Simulation summary

the study of adsorption in BEEF-vdW (on RPBE's structures) predicts that the (111) ReAl₆ surface (Cmcm, #63) (slab: large) has a standard deviation of the chlorine adsorption energy over the BEEF-vdW ensemble of 0.17 eV, a BEEF-vdW uncertainty in the adsorption energy of OH of 0.26 eV and a σ_BEEF-vdW(ΔE_ads(Cl) − ΔE_ads(OH)) of 0.14 eV. r²SCAN+rVV10 predicts that InAs₅O₉ (P-3, #147) has a V/N of 17.2 Å3/atom. r2SCAN gives the neutral N vacancy (VN) in Al₈C₃N₄ (Cm, #8) a total magnetic moment change ΔM upon vacancy formation of 0.40 Bohr magnetons. HSE06 gives Li₆O₂Te (Pbam, #55) a V/N of 13.0 Å3/atom.